Computed values

amorphous 1:3:6 indium-gallium-zinc oxide, O atom (bonded to 1 Ga and 3 Zn; 3.90 Å from the defect) at an O vacancy (charge 0; the missing O was bonded to 1 Ga and 3 Zn; nearest metals Ga at 1.4 Å, Zn at 1.7 Å, Zn at 1.8 Å, Zn at 2.5 Å and Zn at 3.5 Å); HSE06 on r2SCAN geometries (remark: such values missed their lab check; a learned potential made the glass; the sign means little, as η is near 1); ¹⁷O quadrupole coupling C_Q (eQV_zz/h) -2.89 MHz